Calculated properties

Ag2Zn4Al3 (P3m1) was studied in DFT (r2SCAN), where its CIE 1976 lightness equals 95, its CIELAB a* equals 0.00, its CIELAB b* (+ yellow, − blue) equals 0.00 and its CIELAB chroma C* equals 1.

Within r²SCAN+rVV10, Rb2LiPBr6 (Fm-3m) is found to have an energy above the convex hull of 46 meV atom⁻¹, an E_coh per atom of 2.83 eV per atom and a ρ of 3.95 g/cc.

K3Na3MgCl8 (R-3m) was studied in hybrid DFT (HSE06), where its computed smallest direct band-gap energy Eg,dir equals 6.47 eV and its computed fundamental gap including spin–orbit effects equals 6.43 eV.

Within DFT (r2SCAN), Y2Zr3Rh2 (C2/m) is found to have a ⟨q_Bader⟩(Y) of 1.35 e, a ⟨q_Bader⟩(Zr) of 0.67 e and a ⟨q_Bader⟩(Rh) of -2.36 e.